{"compound": "rhombohedral Mg3MoO6", "space_group": "R3", "method": "AMSET without the carriers' screening of phonons (r2SCAN's bands fitted to HSE06's, with spin-orbit coupling)", "mobility of electrons at 900 K by AMSET [cm²/(V s)]": 0.0, "peak power factor with electrons at 900 K by AMSET [μW/(cm K²)]": 2.0, "Seebeck coefficient with 10¹⁹ electrons per cm³ at 900 K by AMSET [μV/K]": -630, "peak figure of merit with electrons at 900 K for an assumed lattice": 0.17, "mobility of electrons at 900 K by AMSET along the second-best axis [cm²/(V s)]": 0.0, "rate at which polar phonons scatter electrons in the pure crystal at 900 K [per ps]": 1003.6}
{"compound": "Ba2ThTe4", "space_group": "Pbam", "system": "temperature: 900, bands: hse06, carriers: electrons, doping: 19", "method": "AMSET without the carriers' screening of phonons (r2SCAN's bands fitted to HSE06's, with spin-orbit coupling)", "mobility of electrons at 900 K by AMSET [cm²/(V s)]": 5, "mobility of electrons at 900 K by AMSET along the second-best axis [cm²/(V s)]": 3, "share of polar phonons in the pure crystal's scattering of electrons at 900 K [%]": 96, "rate at which polar phonons scatter electrons in the pure crystal at 900 K [per ps]": 529.5, "mobility with 10¹⁹ electrons per cm³ at 900 K by AMSET [cm²/(V s)]": 4, "conductivity with 10¹⁹ electrons per cm³ at 900 K by AMSET [S/cm]": 7}
{"compound": "monoclinic Ag2O3Pt", "space_group": "Cm", "system": "temperature: 900, bands: hse06, carriers: electrons, doping: 19", "method": "AMSET without the carriers' screening of phonons (r2SCAN's bands fitted to HSE06's, with spin-orbit coupling)", "mobility of electrons at 900 K by AMSET [cm²/(V s)]": 19, "mobility of electrons at 900 K by AMSET along the second-best axis [cm²/(V s)]": 24, "share of polar phonons in the pure crystal's scattering of electrons at 900 K [%]": 84, "rate at which polar phonons scatter electrons in the pure crystal at 900 K [per ps]": 105.8, "mobility with 10¹⁹ electrons per cm³ at 900 K by AMSET [cm²/(V s)]": 17, "conductivity with 10¹⁹ electrons per cm³ at 900 K by AMSET [S/cm]": 27}
{"compound": "orthorhombic Ba2CeS4", "space_group": "Pbam", "method": "AMSET without the carriers' screening of phonons (r2SCAN's bands fitted to HSE06's, with spin-orbit coupling)", "mobility of electrons at 900 K by AMSET [cm²/(V s)]": 0.0, "peak power factor with electrons at 900 K by AMSET [μW/(cm K²)]": 0.5, "Seebeck coefficient with 10¹⁹ electrons per cm³ at 900 K by AMSET [μV/K]": -609, "peak figure of merit with electrons at 900 K for an assumed lattice": 0.04, "mobility of electrons at 900 K by AMSET along the second-best axis [cm²/(V s)]": 0.0, "rate at which polar phonons scatter electrons in the pure crystal at 900 K [per ps]": 1617.8}
{"compound": "TlCuO", "space_group": "I4/m", "method": "AMSET without the carriers' screening of phonons (r2SCAN's bands fitted to HSE06's, with spin-orbit coupling)", "mobility of electrons at 900 K by AMSET [cm²/(V s)]": 20, "peak power factor with electrons at 900 K by AMSET [μW/(cm K²)]": 5.9, "Seebeck coefficient with 10¹⁹ electrons per cm³ at 900 K by AMSET [μV/K]": -319, "peak figure of merit with electrons at 900 K for an assumed lattice": 0.38, "mobility of electrons at 900 K by AMSET along the second-best axis [cm²/(V s)]": 25, "rate at which polar phonons scatter electrons in the pure crystal at 900 K [per ps]": 249.1}
{"compound": "cubic BiISr2", "space_group": "Fd-3m", "system": "temperature: 900, bands: hse06, carriers: electrons, doping: 19", "method": "AMSET without the carriers' screening of phonons (r2SCAN's bands fitted to HSE06's, with spin-orbit coupling)", "mobility of electrons at 900 K by AMSET [cm²/(V s)]": 11, "mobility of electrons at 900 K by AMSET along the second-best axis [cm²/(V s)]": 11, "share of polar phonons in the pure crystal's scattering of electrons at 900 K [%]": 97, "rate at which polar phonons scatter electrons in the pure crystal at 900 K [per ps]": 362.7, "mobility with 10¹⁹ electrons per cm³ at 900 K by AMSET [cm²/(V s)]": 10, "conductivity with 10¹⁹ electrons per cm³ at 900 K by AMSET [S/cm]": 16}
{"compound": "monoclinic Sc3Se4Te2Tl3", "space_group": "C2/m", "system": "temperature: 900, bands: hse06, carriers: electrons, doping: 19", "method": "AMSET without the carriers' screening of phonons (r2SCAN's bands fitted to HSE06's, with spin-orbit coupling)", "mobility of electrons at 900 K by AMSET [cm²/(V s)]": 3, "mobility of electrons at 900 K by AMSET along the second-best axis [cm²/(V s)]": 3, "share of polar phonons in the pure crystal's scattering of electrons at 900 K [%]": 96, "rate at which polar phonons scatter electrons in the pure crystal at 900 K [per ps]": 488.2, "mobility with 10¹⁹ electrons per cm³ at 900 K by AMSET [cm²/(V s)]": 3, "conductivity with 10¹⁹ electrons per cm³ at 900 K by AMSET [S/cm]": 4}
{"compound": "Cd2Te3O8", "space_group": "C2", "method": "AMSET without the carriers' screening of phonons (r2SCAN's bands fitted to HSE06's, with spin-orbit coupling)", "mobility of electrons at 900 K by AMSET [cm²/(V s)]": 1, "peak power factor with electrons at 900 K by AMSET [μW/(cm K²)]": 0.9, "Seebeck coefficient with 10¹⁹ electrons per cm³ at 900 K by AMSET [μV/K]": -459, "peak figure of merit with electrons at 900 K for an assumed lattice": 0.08, "mobility of electrons at 900 K by AMSET along the second-best axis [cm²/(V s)]": 1, "rate at which polar phonons scatter electrons in the pure crystal at 900 K [per ps]": 1301.0}